clean (111) surface of Ag, reaction W(CO)6 → W(CO)5* + CO* (dissociative adsorption), surface supercell of 1.15 nm² by r2SCAN+rVV10 => Bader charge on the reacting Ag atom in the transition state 0.07 e, Bader charge on the reacting W atom in the transition state 1.55 e, Bader charge on the reacting C atom in the transition state 0.90 e